Calculated properties

Mn$_2$Cu$_{10}$Sb$_4$S$_{13}$ (I$\bar{4}$2m) was studied in r²SCAN, where its NN Cu–S separation equals 2.23 Å, its NN Mn–S separation equals 2.36 Å and its NN Sb–S separation equals 2.43 Å.

Within r2SCAN+U, VZrKF$_7$ (Pnna) is found to have an E$_{VBM}$ − E$_{VBM}$(opposite spin) of 4.36 eV and an energy of the other spin channel's band edge above the conduction band minimum of 0.05 eV.

MoCrAcO$_6$ (P312) was studied in r2SCAN+U, where its Bader volume averaged over Cr sites equals 7.6 Å³, its Bader volume averaged over Ac sites equals 22.4 Å³, its Bader volume averaged over Mo sites equals 8.4 Å³ and its Bader volume averaged over O sites equals 14.2 Å³.

Within r2SCAN+rVV10, Rb2KAg3P2 (R-3m, #166) is found to have a volume per atom of 27 Å^3/atom.

Within r²SCAN, ordered La$_2$Ga$_{0.5}$Al$_{0.5}$ (C2/m) is found to have a log-log slope of magnetic moment versus volume of 1.83 and a bulk modulus (K) of 32.5 GPa.

Pt$_2$Y$_6$Te$_3$S (C2/m) was studied in r2SCAN+rVV10, where its R at λ = 450 nm equals 34 %, its R at λ = 550 nm equals 29 %, its R at λ = 633 nm equals 24 % and its R at λ = 650 nm equals 22 %.

IrV$_{12}$Si$_3$ (Pmmm) was studied in r²SCAN, where its B$_0$ equals 218 GPa.

Na$_6$IF$_{12}$ (R$\bar{3}$) was studied in r²SCAN, where its I 5p contribution to N(E$_F$) in states per eV per I atom equals 0.00 and its F 2p contribution to N(E$_F$) in states per eV per F atom equals 0.42.

Zr2Ti4In3 (C2/m) was studied in r²SCAN, where its maximum spin moment within an atomic sphere equals 0.83 μB.

Within r²SCAN, SnY$_2$Si$_2$ (P4/mbm) is found to have a DOS at E$_F$ with SOC of 0.41 per eV per atom.

La2Mo2Ge2C (C2/m) was studied in r²SCAN, where its volume per atom equals 20 Å^3/atom.

AlY$_4$At$_5$ (C2/m) was studied in r2SCAN+rVV10, where its DOS at E$_F$ with SOC equals 0.41 per eV per atom.

ZnTl$_2$Br$_3$Cl (P2$_1$/m) was studied in r2SCAN+rVV10, where its electron DOS effective mass equals 0.96 mₑ, its electron effective density of states (Nc) at 300 K equals 2.4e+19 per cm³, its energy difference between the first and second conduction bands equals 0.05 eV, its hole effective mass m$_h$* equals 1.1 mₑ, its m$_h$* (DOS) equals 3.5 mₑ and its effective DOS N$_v$ (T = 300 K) equals 1.7e+20 per cm³.

Within r2SCAN+U, MnNaCs$_2$O$_4$ (P2$_1$/m) is found to have an energy above the ground-state hull of 0.0 meV/atom and a density of 4.44 g/cm³.

Y3RuPt2InSn2 (Amm2) was studied in HSE06, where its theoretical E$_g$ equals 0.0 eV.

NiFe$_2$B$_2$ (Cmmm) was studied in r²SCAN, where its ΔH$_f$ equals -0.2 eV per atom.